At the DD-PBE0 on HSE06 geometries level, a complex of an O monovacancy and Lu substituting for Hf in monoclinic HfO2 (P2_1/c, #14) (charge 0, spin 1/2, on the O site with 3 Hf at a mean 2.08 Å, about C1 symmetry, nucleus: Hf with 6 O at 2.03 to 2.22 Å, with the most spin) shows a net spin on the atom (in its Voronoi cell) of 0.288 electrons. According to r2SCAN on HSE06 geometries, Se on C's site in C (Fd-3m) (charge -1, spin 1/2, about Cs symmetry, nucleus: C with 4 C at 1.52 to 1.56 Å, 2.56 Å from the atom with the most spin) (remark: this charge is never the stable one; probably depends on the cell's size) has a net spin on the atom (in its Voronoi cell) of 0.013 electrons. According to r2SCAN on HSE06 geometries, Cu substituting for Si in 3C-SiC (F-43m, #216) (3C polytype, charge -2, spin 1/2, about C1 symmetry, nucleus: C with 4 Si at 1.87 to 1.91 Å, 4.76 Å from the atom with the most spin, the lower in isotropic coupling's size of 2 such) has a net spin on the atom (in its Voronoi cell) of 0.018 electrons. At the PBEsol on HSE06 geometries level, a complex of Y substituting for Zr and Nb substituting for Zr in monoclinic ZrO2 (charge -1, spin 1/2, about C1 symmetry, nucleus: Nb with 7 O at 2.01 to 2.28 Å, part of the defect and with the most spin) shows a net spin on the atom (in its Voronoi cell) of 0.640 electrons.